Calculations on a Ga atom (bonded to 4 O; 2.94 Å from the defect) at interstitial H (charge -1; as a hydroxyl; nearest metals Zn at 2.5 Å, In at 2.8 Å, Ga at 2.9 Å, In at 2.9 Å and Ga at 3.5 Å) in InGaZnO4 in a low-density amorphous state at 4.75 g/cm³ with HSE06 on r2SCAN geometries (remark: such values missed their lab check; a learned potential made the glass; it may ionize in a larger cell; metals trap two of the electrons, and in HSE06 such forms are almost never as stable as charge +1; includes a lasting rearrangement of the glass) yield a quadrupole coupling C_Q of ⁷¹Ga of -8.3 MHz.
With HSE06 on r2SCAN geometries, we obtain for a Ga atom (bonded to 4 O; 2.42 Å from the defect) at interstitial H (charge +1; as a hydroxyl; nearest metals Ga at 2.4 Å, Ga at 2.4 Å, In at 2.9 Å, In at 3.1 Å and Ga at 3.1 Å) in amorphous In-Ga-Zn oxide (In:Ga:Zn = 2:2:1) (remark: such values missed their lab check; a learned potential made the glass) a quadrupole coupling C_Q of ⁷¹Ga of -23.0 MHz.
Calculations on a Ga atom (bonded to 4 O at 1.82 to 1.88 Å) (the 2nd highest in coupling of 3 such) in amorphous InGaO_x (In/Ga = 1/5) (sample 1, generated by quenching, no defect introduced) with r2SCAN with semicore states (remark: such values missed their lab check; a learned potential made the glass) yield a quadrupole coupling C_Q of ⁷¹Ga of -14.7 MHz.
Calculations on a Ga atom (bonded to 4 O at 1.82 to 1.89 Å) (the higher in coupling of 2 such) in amorphous InGaZnO_x (In/Ga/Zn molar ratio 1/2/1) (sample 2, generated by quenching, no defect introduced) with HSE06 on r2SCAN geometries (remark: such values missed their lab check; a learned potential made the glass) yield a quadrupole coupling C_Q of ⁷¹Ga of 20.8 MHz.